Simulation summary

r2SCAN predicts that LiV2O4 (Fd-3m) (+1.5% biaxial strain in the (001) plane) has a density of 4.076 g/cm^3, an average nearest-neighbour interatomic distance of 1.949 Å, a minimum distance from Li to its nearest neighbors of 1.944 Å, a longest Li–neighbour distance in the first coordination sphere of 1.944 Å and a strain along the (001) plane normal of -1.573 %.